Task: estimate the HSE06 result for double perovskite MoCaBa₂O₆.
Answer: calculated electronic band gap 3.54 eV

Q: What does HSE06 give for Ca₅As₃H (P6₃/mcm)?
A: The cell volume per atom is 22.9 A^3/atom.

Q: What does r2SCAN give for PtMn₃N antiperovskite?
A: The net transport spin polarization along the majority-spin direction is 0.0 %, the lowest plasma frequency ωp along any direction is 2.40 eV, the largest principal plasma frequency is 2.40 eV, the resistivity–mean free path product is 27.7 10⁻¹⁶ Ω m², the best-axis ρλ product is 27.7 10⁻¹⁶ Ω m² and the (ρλ)_max (worst axis) is 27.7 10⁻¹⁶ Ω m².

Task: estimate the HSE06 result for zinc blende cadmium telluride (F4̄3m).
Answer: calculated Eg (direct) 1.51 eV
Measurements on it find a band gap of 1.44 eV (cubic, direct).

Q: What does r2SCAN+rVV10 give for Bi₂CsClF₆ (Amm2)?
A: The calculated density is 6.39 g/cm3, the E_hull (compound itself excluded from the hull) is 44 meV atom⁻¹ and the E_coh is 3.82 eV atom⁻¹.

Task: estimate the r2SCAN result for NaAgSb (P4/nmm).
Answer: calculated electronic band gap 0.00 eV

Q: What does HSE06 give for TiBi₂CaO₆ (R3)?
A: The cell volume per atom is 14.2 A^3/atom.

Task: estimate the r2SCAN result for CaRe2O8 (P4/nnc).
Answer: clamped-ion dielectric permittivity ε(∞) 2.63, wavenumber of the lowest optical phonon at the Γ point 52 cm^-1 and top of the phonon spectrum at Γ with the LO–TO correction applied 1023 cm^-1

Task: estimate the r2SCAN result for HfGdH₄ (P4/mmm).
Answer: formation energy from the elements -0.63 eV atom⁻¹

Task: estimate the r2SCAN result for Cs₃GeI₃Br₂ (Amm2).
Answer: formation energy from the elements -1.43 eV atom⁻¹

Task: estimate the an independent-particle absorption spectrum (r2SCAN, shifted to HSE06's gap) result for BeMg₅P₄ (P3̄m1).
Answer: independent-particle electronic dielectric constant 8.27, Δn(ω→0) in the IPA 0.054, long-wavelength refractive index (IPA) 2.88, variation of the optical absorption onset with polarisation 0.26 eV and calculated absorption onset relative to the band gap 1.11 eV

Task: estimate the r2SCAN+rVV10 result for WSnPd₂S₄ (I4̄2m).
Answer: formation energy from the elements -0.38 eV atom⁻¹

Task: estimate the r2SCAN+rVV10 result for europium(II) chloride (Fm3̄m).
Answer: net magnetic moment μ 2.33 μB/atom

Q: What does r2SCAN give for Pd₃KSi₂ (P6/mmm)?
A: The formation energy from the elements is -0.51 eV atom⁻¹.

Q: What does r2SCAN+rVV10 give for Be₃Li₂Te₄ (P4̄m2)?
A: The calculated density is 4.60 g/cm3, the E_hull (compound itself excluded from the hull) is 100 meV atom⁻¹ and the E_coh is 3.37 eV atom⁻¹.

Task: estimate the r2SCAN result for ReTiSi₄ (Cmmm).
Answer: calculated electronic band gap 0.00 eV

Q: What does r2SCAN give for Cd₅Au₃ (I4/mcm)?
A: The energy width of the hyperbolic regime is 0.00 eV, the chroma is 1, the CIE 1976 lightness (L*) is 92, the color coordinate a* is 0.00, the b* is 1 and the smallest principal plasma frequency ħω_p is 5.24 eV.

Task: estimate the r2SCAN+rVV10 result for CdN₂H₆Br₂ (Cmm2).
Answer: formation energy from the elements -0.63 eV atom⁻¹
Experimentally, CdN2H6Br2 (phase not stated) has a formation enthalpy of -131.5 kcal/mol (298 K).

Q: What does r2SCAN give for niobium disulfide (P3̄m1)?
A: The maximum local magnetic moment is 0.42 μB, the Js is 0.00 T, the spin polarization ratio at the Fermi energy (absolute value) is 0.0 % and the energy of the lowest non-ferromagnetic order relative to the ferromagnetic state is -7 meV per magnetic atom.

Q: What does r2SCAN give for TiCuSe₂ (P3m1)?
A: The calculated density is 5.69 g/cm3, the E_hull (compound itself excluded from the hull) is 136 meV atom⁻¹, the E_coh is 4.25 eV atom⁻¹ and the density of states at the Fermi level is 0.11 per eV per atom.

Q: What does r2SCAN+rVV10 give for HgNa₂SiTe₄ (I4̄2m)?
A: The formation energy from the elements is -0.52 eV atom⁻¹.

Q: What does HSE06 give for WGaLaO₆ (P312)?
A: The calculated Eg (direct) is 4.36 eV.

Task: estimate the HSE06 result for Zn₄TeO₇ (F4̄3m).
Answer: formation energy from the elements -1.27 eV atom⁻¹

Q: What does r2SCAN give for CO2 (Pa-3)?
A: The calculated density is 1.68 g/cm3, the E_hull (compound itself excluded from the hull) is -216 meV atom⁻¹ and the E_coh is 5.80 eV atom⁻¹.
Experimentally, it has a density of 1.53 g/cm³ (solid).

Task: estimate the r2SCAN+rVV10 result for Al₂InP₃ (Imm2).
Answer: electron band mass 0.35 m₀

Task: estimate the r2SCAN+rVV10 result for BeN₃Cl (Pnna) (remark: without LO-TO splitting).
Answer: ω_max(Γ) 2377 cm^-1

Task: estimate the PBEsol result for Cs2Li5P2 (P-3m1).
Answer: cell volume per atom 24.9 A^3/atom

Q: What does r2SCAN+rVV10 give for Mo₃AgTe₃ (P6₃/m)?
A: The calculated electronic band gap is 0.00 eV.

Q: What does r2SCAN give for Zn₄MgSrP₄ (P2₁/m)?
A: The clamped-ion dielectric permittivity ε(∞) is 10.28, the wavenumber of the lowest optical phonon at the Γ point is 70 cm^-1, the top of the phonon spectrum at Γ with the LO–TO correction applied is 348 cm^-1 and the average frequency ω_avg of the polar lattice vibrations is 131 cm^-1.

Task: estimate the HSE06+D3 result for PSeCl (P21/c).
Answer: net magnetic moment μ 0.00 μB/atom

Task: estimate the r2SCAN result for Ba3SnS4 (R3m).
Answer: cell volume per atom 32.1 A^3/atom

Task: estimate the r2SCAN+rVV10 result for ordered Ba₀.₉₃₇₅Sr₀.₀₆₂₅TiO₃ (R3m).
Answer: calculated density 5.81 g/cm3, E_hull (compound itself excluded from the hull) 90 meV atom⁻¹ and E_coh 6.54 eV atom⁻¹